Computed values

## ErTlS₂ (P6₃/mmc)
HSE06 hybrid DFT results
calculated band gap: 0.00 eV